Calculated properties

Task: estimate the r2SCAN with a full core hole result for an O atom (of a hydroxyl; neighbours Ga at 1.88 Å (which has 4 O), Zn at 1.93 Å (4 O); H at 1.005 Å; 1.0 Å from the defect) at interstitial H (charge +1; as a hydroxyl; nearest metals Ga at 2.5 Å, Zn at 2.5 Å, Zn at 2.9 Å, In at 3.1 Å and In at 3.4 Å) in low-density amorphous InGaZnO<sub>4</sub> (5.24 g/cm³) (remark: such values missed their lab check; a learned potential made the glass).
Answer: O K-edge onset energy relative to that of the same atom in the defect-free cell 1.84 eV and E<sub>centroid</sub>(with defect) − E<sub>centroid</sub>(without defect) for the same atom's O K-edge absorption 0.94 eV

Task: estimate the DD-PBE0 on HSE06 geometries result for C at an interstitial site in β-trisilicon tetranitride (charge +1, spin 1/2, about C1 symmetry).
Answer: total spin population on the C atoms 0.67 electrons, total spin population on the N atoms 0.21 electrons and total spin population on the Si atoms 0.12 electrons

Q: What does r2SCAN+rVV10 give for indium-doped wurtzite AlN (41.7% of cation sites) (stress-free, one quasi-random Al28In20N48 cell, uniform polarization reversal through the layered hexagonal structure)?
A: The V‡ per cation site is 23.67 Å3, the (c/a)_TS is 1.316 and the calculated energy gap (at the transition state) is 1.67 eV.

Q: What does ωB97M-V/C-PCM//B3LYP-D4 give for the aqueous-phase scission of the Si-C linkage by H<sub>3</sub>PO<sub>4</sub> in the Si(OSiH<sub>3</sub>)<sub>3</sub>-CH<sub>3</sub> cluster representing a low-κ SiCOH dielectric (3 further explicit waters, etchant at 1 mol/L, direct path with no adduct) (remark: this method missed its lab check)?
A: The ΔG‡(25 °C, largest rise from reactants or any earlier minimum) is 193.4 kJ mol⁻¹ and the log10(k<sub>Eyring</sub>/s⁻¹) per bond at 25 °C with 1 mol/L etchant is -21.1.

Q: What does scalar-relativistic r2SCAN give for a single gas-phase pair of neutral Xe and W atoms (lowest electronic state found, the interaction energy over the bare nuclei's repulsion) (remark: not checked against measurements)?
A: The interatomic screening function at 0.4 Å separation is 0.0593, the interatomic screening function at 0.45 Å separation is 0.0462, the interatomic screening function at 0.5 Å separation is 0.0368, the interatomic screening function at 0.6 Å separation is 0.0243, the interatomic screening function at 0.7 Å separation is 0.0163 and the interatomic screening function at 0.8 Å separation is 0.0111.

Q: What does LDA give for FE o-phase ZrO<sub>2</sub> (Pca2_1) containing substitutional Y (12.5% of cations, filling adjacent bc cation planes in turn) and compensating O vacancies (3.12% of O sites) (stress-free, Zr28Y4O62 cell, uniform polarization reversal through the tetragonal structure) (remark: the same calculation in r2SCAN+rVV10 missed its lab check; the polar phase is strongly distorted; includes an atom's hop to another site; real films switch at far lower fields)?
A: The intrinsic E<sub>c</sub> from the steepest slope of the path (forward) is 8.6 MV/cm and the backward intrinsic coercive field (maximum-slope estimate from the switching path) is 9.4 MV/cm.

Task: estimate the r2SCAN+rVV10 result for a C atom (bonded to 3 H and In; one of 3 alike) of intact adsorbed InMe3 on bare Cu(111) (coverage 1.14 per nm²) (remark: at best metastable, as a reacted form is lower).
Answer: d<sub>min</sub>(C–H) 1.09 Å, longest C–H bond 1.10 Å, interatomic distance between bonded C and In atoms 2.22 Å and height z (z = 0 at the top heavy atom of the adsorbate-free surface) 3.0 Å

Q: What does r2SCAN + SOC give for YZnAl (space group P63/mmc) (r2SCAN structure)?
A: The Sharvin conductance per unit area through the (0001) plane is 0.380 ×10¹⁵ S/m², the Sharvin conductance per unit area through the (10-10) plane is 0.482 ×10¹⁵ S/m², the Sharvin conductance per unit area through the (11-20) plane is 0.502 ×10¹⁵ S/m² and the Sharvin conductance per unit area through the (10-11) plane is 0.491 ×10¹⁵ S/m².

Task: estimate the PBEsol result for wurtzite-type AlN with strontium substituted on 12.5% and germanium on 12.5% of the cation sites (stress-free, one quasi-random Al36Sr6Ge6N48 cell).
Answer: basal-plane static dielectric constant at fixed strain 10.08 and low-frequency dielectric constant for E ∥ c, clamped cell 11.26

Q: What does ωB97M(2)//PBE0-D3(BJ) give for the gas-phase reaction [PbMe2]2 → 2 PbMe2 (remark: not checked against measurements)?
A: The reaction enthalpy for dissociation at 298 K is 55.3 kJ mol⁻¹.

Task: estimate the r2SCAN-D4//ωB97X-D3(BJ) result for gas-phase PtBr(CO)⁺ production via e⁻ + PtBr(CO)<sub>2</sub> → PtBr(CO)⁺ + CO + 2e⁻ (remark: not checked against measurements).
Answer: thermochemical threshold E<sub>th</sub>(0 K) 11.03 eV

Task: estimate the rev-vdW-DF2 result for the reaction Mo((CH3)3CN)2(N(CH3)2)2(g) + 8 SiHCl3(g) → MoSi2(s) + 6 SiCl4(g) + 2 CH3C(CH2)CH3(g) + 2 CH3NCH2(g) + 6 H2(g) + N2(g) (remark: this method missed its lab check, putting depositions too far uphill).
Answer: electronic contribution to the reaction energy 2.57 eV, Gibbs reaction energy at 200 °C, all gases at 1 bar each -2.95 eV, Gibbs reaction energy at 300 °C, all gases at 1 bar each -3.91 eV and Gibbs reaction energy at 400 °C, all gases at 1 bar each -4.88 eV

Q: What does r2SCAN+rVV10 give for the reaction [C4H12NSi]* + Mo(cht)(CO)3 → [C4H12NSi]Mo(cht)(CO)2* + CO (Mo(cht)(CO)3 = tricarbonyl(cycloheptatriene)molybdenum) at a full inhibitor layer of bis(dimethylamino)dimethylsilane (bound by SiMe2(NMe2)2 + H* → SiC4H12N* + C2H7N; 2.1 per nm²), less one molecule per cell, on amorphous SiO2 with 4.1 OH per nm² (1.45 nm² cell) (remark: not checked against measurements; one patch of a glass that a learned potential made; the reference layer relaxed to a lower form; the slab has a lower form)?
A: The E(adsorbed products) − E(separated reactants) is 0.67 eV and the reaction energy from the separated reactants to the separated products is 0.87 eV.

Q: What does HSE06 band edges on the r2SCAN+rVV10 line-up give for a shorted FeCAP made of (001)-oriented Pca21 HfO<sub>2</sub> and (0001)-oriented, boron-terminated TiB<sub>2</sub> electrodes (8 cation planes thick, AlB2-type TiB2 strained to fit the film, abrupt single-domain model, polarization counted from cubic fluorite) (remark: this method missed its lab check)?
A: The n-type SBH (polarization away from the interface) is 2.88 eV, the E<sub>C</sub> − E<sub>F</sub> at the interface that the polarisation points towards is 3.39 eV, the hole SBH at the interface on the tail side of the polarization vector is 3.35 eV and the hole Schottky barrier height with polarization pointing toward the interface is 2.85 eV.

Task: estimate the r2SCAN ΔSCF on r2SCAN+rVV10 geometries result for a C atom (in C4H10NSi; bonded to 2 H, N and C; one of 2 alike) of reacted SiH3(NEt2) (split into C4H10NSi (on Ru) and 3 × H (on Ru)) on bare Ru(0001) (coverage 0.99 per nm²) (remark: its lab check passed, but had no case like this; other products may be lower).
Answer: C 1s XPS peak position on a Fermi-referenced binding-energy scale calibrated with one measured line 285.36 eV

Task: estimate the HSE06 on r2SCAN+rVV10 geometries result for Al-substituted polar orthorhombic Hf<sub>0.5</sub>Zr<sub>0.5</sub>O<sub>2</sub> with Al on 6.25% of cation sites and 1.56% of the O sites vacant to compensate it (stress-free, one quasi-random Hf15Zr15Al2O63 cell) (remark: not checked against measurements).
Answer: calculated energy gap (counting any defect levels) 5.17 eV